Simulation summary

Compound & Space group & System & Functional & Remark & Result \\
\hline
Mg$_{3}$La$_{3}$Au$_{2}$In(10$\bar{1}$0) & P$\bar{6}$2m, No. 189 & 6.5-Å-thick slab & HSE06 hybrid DFT & - & WF 2.76 eV \\
CePtSi(100) & I4$_{1}$md, No. 109 & 6.1-Å-thick slab & DFT (PBEsol) & - & WF 3.69 eV \\
Ca$_{2}$SnGeSe$_{4}$ & P2/m, No. 10 & neutral tin monovacancy, 32 atoms per supercell, pure elements as reference & r²SCAN+SOC & doubtful: it includes the strain energy of another functional's geometry & defect formation enthalpy ΔH$_{f}$ 1.06 eV \\
CuZn3Ga & Cmcm & (010) surface, 23.0 Å film & r2SCAN meta-GGA & - & WF 4.10 eV \\